{"compound": "cubic Si", "space_group": "Fd-3m", "system": "cleavage along a (111) plane doped with Te at Si sites, 1 Te per 4 primitive in-plane unit cells (planar density 1.95 × 10¹⁴ cm⁻²), electrically neutral cell, fracture plane between layers initially 2.36 Å apart", "method": "PBEsol on rescaled r2SCAN geometries", "remark": "not checked against measurements", "W_sep(with Te) − W_sep(pure) per Te atom for rigid cleavage [eV]": -2.59, "maximum traction under rigid separation (estimated at the r2SCAN peak-traction opening) [GPa]": 16.8, "relative change in peak traction compared with the pure crystal, estimated at the r2SCAN peak opening [%]": -21.4}